Simulation summary

When the O⁺ + RuF4⁻ ion-pair channel of gas-phase RuOF4 under electron impact is calculated with B2GP-PLYP-D3(BJ)//ωB97X-D3(BJ) (remark: not checked against measurements), the E_th (thermochemical, 0 K) is 13.16 eV.

We ran DD-r²SCAN on Ag on the Ga site in β-gallium(III) oxide (Ga site, CN = 6 (O), d_avg = 2.00 Å, M = 0 μB (q = +2), 1 μB (q = +1)) (remark: a lower electronic state was found; such values missed their lab check) and found that its Franck–Condon relaxation energy in charge state +2 after a vertical transition from charge state +1 is 1.01 eV, its Huang–Rhys factor S for relaxation in charge state +2 from the geometry of charge state +1 is 20, its ħΩ (charge +2, +2/+1 configuration coordinate) is 43 meV, its Franck–Condon relaxation energy in charge state +1 after a vertical transition from charge state +2 is 1.06 eV, its Huang–Rhys factor S for relaxation in charge state +1 from the geometry of charge state +2 is 25 and its ħΩ (charge +1, +2/+1 configuration coordinate) is 36 meV.

When COH adsorbed at the (011) face of IrSi with Si termination (axis convention b < a < c) is calculated with rev-vdW-DF2, the minimum adsorbate–surface C–Ir distance is 1.94 Å, the d_C–O of the adsorbed species is 1.31 Å and the d_O–H of the adsorbed species is 0.98 Å.

When an O atom (bonded to H and C, and to Si of the surface) of intact adsorbed MeOH on clean (010) face of orthorhombic NiSi (Pnma, shortest axis b) (areal coverage of 0.89 per square nanometer) is calculated with r²SCAN ΔSCF on r²SCAN+rVV10 geometries (remark: its lab check passed, but had no case like this; the thin slab distorts; the surface is metastable, as it has a lower form), the Fermi-referenced O 1s XPS binding energy calibrated to a single measured peak is 534.08 eV.